Simulation summary

PBEsol gives Sc3PdAg2 (P4/mmm) a bulk resistivity at room temperature of 22 μΩ·cm.

r2SCANh predicts that Al3B2As5 (R3m) (+2.4% biaxial strain in the (10-10) plane, other dimensions held) has a computed electronic band gap of 1.2 eV.

PBEsol predicts that Mg6SSe2Te3 (Pm) (under biaxial strain of +2.4% in the (100) plane, other dimensions fixed) has a static dielectric constant κ of 8.

MACE-MPA-0 (machine-learned potential) gives Ge6SiC (R3m) (-0.5% strain applied along the [0001] axis) a volume of 20 Å³/atom.

PBEsol predicts that Mg5HgSe4Te2 (P3m1) (remark: without LO-TO splitting) has a highest-frequency Γ mode without LO–TO splitting of 314 cm-1.

PBEsol+D3(BJ) gives AgAlSiTe4 (I-4) (remark: doubtful: it includes the strain energy of another functional's geometry) a formation energy from the elements of -0.1 eV per atom.

MACE-MPA-0 (machine-learned potential) gives ZnIr2Sn2 (P-3m1) (fixed MgIr2Sn2 cell) a wavenumber of the lowest-lying optical phonon at the Brillouin zone centre (negative if imaginary) of 68.05 cm-1.

LAK predicts that LaAgZnGa2 (I-4m2) (remark: doubtful: it includes the strain energy of another functional's geometry) has a formation energy from the elements of -0.5 eV per atom.